According to rev-vdW-DF2 on r2SCAN+rVV10 geometries, the reaction Si-H + HF → Si-F + H2 of one molecule with one Si-H bond in silicon-rich hydrogenated amorphous silicon nitride (SiN:H) with 13% H (modelled as Si52N56H16) (at one 1.47 Å bond picked for a low transition state, with the attacked Si bonded to 1 H and 3 N, and the leaving H to 1 Si) (remark: not checked against measurements; the glass is a bond-switching model) has an E(pre-reaction complex) − E(empty glass) − E(free molecule) of 0.93 eV.

At the rev-vdW-DF2 on r2SCAN+rVV10 geometries level, the reaction Si-O + HF → Si-F + H-O of one molecule with one Si-O bond in regular-density glassy SiO₂ (structure created by bond switching) (single 1.64 Å bond picked for low TS energy, attacked Si 4-fold coordinated by O, leaving O 2-fold coordinated by Si, bond angle at that O 129°) (remark: not checked against measurements; the glass is a bond-switching model) shows an E(pre-reaction complex) − E(empty glass) − E(free molecule) of -0.50 eV.

According to rev-vdW-DF2 on r2SCAN+rVV10 geometries, the reaction Si-CH3 + HF → Si-F + CH4 of one molecule with one Si-CH3 bond in methyl-terminated OSG (SiCOH) with Me/Si = 1.0 (Si₂₂C₂₂O₃₃H₆₆ cell) (attack on Si bonded to 3 O and 1 C, cleaving one typical 1.84 Å bond to C that carries 3 H and 1 Si, at 109°, 111° and 113° to that bond) (remark: not checked against measurements; the glass is a bond-switching model) has an E(pre-reaction complex) − E(empty glass) − E(free molecule) of -0.40 eV.

According to rev-vdW-DF2 on r2SCAN+rVV10 geometries, the reaction Si-C + HF → Si-F + H-C of one molecule with one Si-C bond in carbon-bridged OSG (SiCOH) with bridging CH₂:O = 1:3 (model Si₃₂C₁₆O₄₈H₃₂) (at one 1.86 Å Si–C linkage selected for a low-energy saddle point, target Si bonded to 2 O and 2 C, leaving C to 2 H and 2 Si, with Si–C–X angles of 105°, 106° and 126°) (remark: not checked against measurements; the glass is a bond-switching model) has an E(pre-reaction complex) − E(empty glass) − E(free molecule) of -0.36 eV.